DFT results

formula; symmetry; system; observed; method; remark; result
Ca2Pd3AuAs4; P-4m2; neutral As vacancy (site 2 of 3), 40-atom cell; -; LDA; -; density of states within about 0.4 eV of the Fermi energy 0.432 states/eV per atom
Ti₈C₃P₂N₃; P3̄m1, trigonal; arsenic substitutional on phosphorus, As doping level: 12.5%; -; r²SCAN+SOC; -; density of states within about 0.4 eV of the Fermi energy 0.324 states/eV per atom
ZrTi2N3; P-3m1; Pb substituting for Zr, 1 in 8; -; HSE06; -; density of states within about 0.4 eV of the Fermi energy 0.297 states/eV per atom
ζ′-Au₅Sn; -; iron substitutional on tin, 1 of 4 replaced; -; HSE06; doubtful; "density of states within about 0.4 eV of the Fermi energy 0.269 states/eV per atom; total magnetic moment per cell 3.813 μ_B"
MoAl; Fd3̄m, cubic; zinc substitutional on aluminum, 1 of 16 replaced; -; PBEsol; -; density of states within about 0.4 eV of the Fermi energy 0.399 states/eV per atom
La₂Zn₅Al₃; C222, orthorhombic; gallium substitutional on aluminum (5-fold site), 1 of 9 replaced; -; r²SCAN+SOC; -; density of states within about 0.4 eV of the Fermi energy 0.397 states/eV per atom
Zr₃InN₂; P6₃/mmc, hexagonal; sulfur substitutional on nitrogen, 1 of 12 replaced; -; HISS; -; density of states within about 0.4 eV of the Fermi energy 0.321 states/eV per atom
Sc2Rh5B2Ge; P4/mbm; -; -; PBEsol; -; density of states within about 0.4 eV of the Fermi energy 0.268 states/eV per atom
Cu3Au-type TiPt₃; -; silicon substitutional on platinum, 1 of 24 replaced; -; r²SCAN+SOC; doubtful; density of states within about 0.4 eV of the Fermi energy 0.864 states/eV per atom
Ca5Ir3O12; P-62m; -; -; BEEF-vdW; doubtful: the average over energy may be far from the value at the Fermi level itself, and can even change the other way; density of states within about 0.4 eV of the Fermi energy 0.545 states/eV per atom
Pd₉ZnBi₂; P4/mmm, tetragonal; cadmium substitutional on palladium (site 4 of 4), Cd doping level: 5.56%; -; r²SCAN-L; -; density of states within about 0.4 eV of the Fermi energy 0.397 states/eV per atom
Ag₆ZnGa; P4/mmm, tetragonal; germanium substitutional on gallium, 1 of 4 replaced; -; GAM; -; density of states within about 0.4 eV of the Fermi energy 0.291 states/eV per atom
LuPdAl; P31m, trigonal; nickel substitutional on palladium (6-fold site), 1 of 9 replaced; -; PBEsol; -; density of states within about 0.4 eV of the Fermi energy 0.629 states/eV per atom
Co2AlSi2; P-3m1; Ir substituting for Al, 1 in 6; -; r²SCAN+SOC; -; density of states within about 0.4 eV of the Fermi energy 0.439 states/eV per atom
rock-salt GaTe; Fm3̄m, cubic; cadmium substitutional on gallium, 1 of 16 replaced; -; PBEsol; -; density of states within about 0.4 eV of the Fermi energy 0.368 states/eV per atom
Zr₄NbZn₅; P4/mmm, tetragonal; -; -; HSE06; -; density of states within about 0.4 eV of the Fermi energy 0.389 states/eV per atom
Rh2Ga2Ge; P-3m1; -; -; r²SCAN+SOC; -; density of states within about 0.4 eV of the Fermi energy 0.481 states/eV per atom
MgYPt₂P₂; P6₃/mmc, hexagonal; lutetium substitutional on yttrium, 1 of 6 replaced; -; optB88-vdW; -; density of states within about 0.4 eV of the Fermi energy 0.362 states/eV per atom
LaAg2Zn10; P-1; neutral Ag-on-Zn antisite (next to 2 Ag, 1 La and 11 Zn), 26-atom cell; -; r2SCAN; -; density of states within about 0.4 eV of the Fermi energy 0.372 states/eV per atom
Ra₂LuMoO₆; I4/mmm, tetragonal; -; -; HSE06; -; density of states within about 0.4 eV of the Fermi energy 0.365 states/eV per atom
CuAl5; P-6m2; neutral Cu-on-Al antisite (site 2 of 3), 24-atom cell; -; r2SCAN; -; density of states within about 0.4 eV of the Fermi energy 0.374 states/eV per atom
Nb₂TiC₃; C2/m, monoclinic; -; -; r²SCAN+rVV10; -; density of states within about 0.4 eV of the Fermi energy 0.322 states/eV per atom
Au₈CdInSb₆; Immm, orthorhombic; -; -; WC; -; density of states within about 0.4 eV of the Fermi energy 0.448 states/eV per atom
cubic perovskite SrFeO₃; Pm3̄m, cubic; -; ordered moment = 2.7 μB (perovskite, for Fe, 77 K, helical spin structure); HSE06; -; "density of states within about 0.4 eV of the Fermi energy 0.081 states/eV per atom; spin polarization ratio near the Fermi energy 98.86 %; maximum local spin moment 3.639 μ_B"
Mg₁₂In₃Bi; P4/mmm, tetragonal; neutral carbon interstitial, 32 atoms per supercell; -; r2SCAN; doubtful; density of states within about 0.4 eV of the Fermi energy 0.362 states/eV per atom
Ca₃Ag₂Zn₇; C2/m, monoclinic; neutral calcium vacancy (20-fold site), 36 atoms per supercell; -; r2SCAN; -; density of states within about 0.4 eV of the Fermi energy 0.425 states/eV per atom
Hf₅Zn; Cmmm, orthorhombic; -; -; r²SCAN+D3(BJ)-ATM; -; density of states within about 0.4 eV of the Fermi energy 0.939 states/eV per atom
MgRuIn₂; Cmcm, orthorhombic; osmium substitutional on ruthenium, 1 of 6 replaced; -; HSE06; -; density of states within about 0.4 eV of the Fermi energy 0.259 states/eV per atom
RuCuAl₄; I4/mmm, tetragonal; cobalt substitutional on ruthenium, 1 of 4 replaced; -; r2SCAN; -; density of states within about 0.4 eV of the Fermi energy 0.437 states/eV per atom
Ti₄N₃; I4/mmm, tetragonal; carbon substitutional on nitrogen (site 2 of 2), C doping level: 16.7%; -; AM05; -; density of states within about 0.4 eV of the Fermi energy 0.543 states/eV per atom
TiPtGa; P6₃/mmc, hexagonal; -; -; r2SCAN; -; density of states within about 0.4 eV of the Fermi energy 0.626 states/eV per atom
Hf₃Si; I4/mmm, tetragonal; neutral hafnium vacancy (site 2 of 2), 36 atoms per supercell; -; LDA; -; density of states within about 0.4 eV of the Fermi energy 0.884 states/eV per atom